Compound; Space group; Case; Theory; Result
TaCrSiC3; P3m1; -; LAK; "DOS near EF (about ±0.2 eV) 0.295 states/eV per atom; spin polarization near EF -36.92 %; maximum local spin moment 2.478 μ_B"
ZrWSeTe3; P3m1; -; v2-sregTM; DOS near EF (about ±0.2 eV) 0.280 states/eV per atom
MgZr3N; Pm-3m; keeping the MgTi3N lattice; PBEsol+SOC; DOS near EF (about ±0.2 eV) 0.366 states/eV per atom
Ti3In; Pm-3n; -; revTPSS; DOS near EF (about ±0.2 eV) 1.319 states/eV per atom
Ti2InAlC; P4/mmm; -; LDA; DOS near EF (about ±0.2 eV) 0.709 states/eV per atom
Ga3Al2PSb4; R3m; -; LDA; DOS near EF (about ±0.2 eV) 0.042 states/eV per atom
Ta4Co3; P6/mmm; -; optB86b-vdW; DOS near EF (about ±0.2 eV) 0.948 states/eV per atom
NbW4Mo; C2/m; -; HSE06; DOS near EF (about ±0.2 eV) 0.300 states/eV per atom
TiSi2Se6; P-31m; -; HSE06; "DOS near EF (about ±0.2 eV) 0.110 states/eV per atom; Hill shear modulus 50.56 GPa; E_Hill 127.7 GPa; elastic stiffness c11 163.0 GPa; elastic stiffness c12 62.37 GPa; elastic stiffness c13 57.82 GPa"
AuCu2SbS4; I-42m; -; PBEsol+D3; DOS near EF (about ±0.2 eV) 0.155 states/eV per atom
MgSc2Zn; Fm-3m; -; LDA; "DOS near EF (about ±0.2 eV) 1.078 states/eV per atom; avg. Fermi velocity vF 2.406 10⁵ m/s"
SrCa2Au; P4mm; -; LDA; "DOS near EF (about ±0.2 eV) 0.861 states/eV per atom; avg. Fermi velocity vF 3.584 10⁵ m/s"